Simulation summary

r²SCAN+rVV10//rev-vdW-DF2 run on Al3Ni2 in P-3m1, (02-21) slab, outer planes as cut: Ni/Ni/Al/Al2 at depths of 0.0/0.1/0.8/0.9 Å, axes: 4.0 × 4.0 × 4.9 Å (remark: not checked against measurements) finished: work function = 4.46 eV